Computed values

B1 ScN (+1.5% shear deformation between [001] and [110]) was studied in DFT-HSE06, where its calculated Eg (direct) equals 1.973 eV. As measured, unstrained ScN (rock-salt, Fm-3m) has a smallest direct gap of 2.1 eV. BaK2S2 (P-3m1) was studied in r²SCAN+D3(BJ), where its calculated Eg (direct) equals 3.336 eV. ordered CuIn0.5Ga0.5O2 (P-3m1) was studied in DFT-HSE06, where its calculated Eg (direct) equals 3.078 eV. Within HSE06@PBE, H4MgZnO4 (C2/m) is found to have a calculated Eg (direct) of 5.370 eV. α-NaAlO2 (+2.4% biaxial strain in (0001), no Poisson relaxation) was studied in DFT-PBE, where its calculated Eg (direct) equals 4.407 eV. ordered Hf0.75Zr0.25S2 (P-4m2) (at the lattice parameters of Hf3TiS8) was studied in DFT-HSE06, where its calculated Eg (direct) equals 1.494 eV. Within PW91, HfZr2GeO8 (Amm2) is found to have a calculated Eg (direct) of 2.463 eV. Ga2AlAs3 (P3m1) (+2.4% isotropic strain within the (0001) plane) was studied in DFT-HSE06, where its calculated Eg (direct) equals 1.089 eV. InSe (I4/mcm) (uniaxial [001] strain of -3%, laterally clamped) was studied in LAK, where its calculated Eg (direct) equals 0.332 eV. In experiments on unstrained InSe (rhombohedral, R3m), the smallest direct gap is 1.35 eV. Within rSCAN, TiSiC2 (P3m1) (at the lattice parameters of HfSiC2) is found to have a calculated Eg (direct) of 1.652 eV. Within HSE06@PBE, NaLaPb2O6 (I-42m) (at the lattice parameters of NaLaSn2O6) is found to have a calculated Eg (direct) of 1.274 eV. Li2TaNbO6 (R-3) was studied in PW91, where its calculated Eg (direct) equals 2.861 eV. Within DFT (LDA), LaYAl2O6 (R32) (under uniaxial strain of +1.2% in the [11-20] direction) (remark: doubtful: the cells may differ in a second way, such as a distortion that only some of them made, so their differences needn't come from the stated change) is found to have a calculated Eg (direct) of 4.128 eV. Within DFT-PBE, ordered Ga0.5Al0.5N (P3m1) (-1.5% isotropic strain within the (0001) plane) is found to have a calculated Eg (direct) of 2.490 eV. H3TeCCl3 (P2_1/c) (under uniaxial strain of -1% in the [010] direction) was studied in HSE06@PBE, where its calculated Eg (direct) equals 4.142 eV. Cs2CdPbBr6 (Fm-3m) (+2% biaxial strain in (001), no Poisson relaxation) was studied in PBE+D3(BJ), where its calculated Eg (direct) equals 2.406 eV.